DFT results

tetragonal La$_4$Mg (space group I4/mmm) by r2SCAN -> volume 36 Å³/atom
monoclinic Mg$_2$Ag$_2$Au$_3$ (space group C2/m) by r2SCAN -> volume 17 Å³/atom
Y8Ge5S (space group I-4) by r2SCAN -> volume 24 Å³/atom
orthorhombic NbFe$_6$Al$_6$ (space group Immm) by r2SCAN -> volume 13 Å³/atom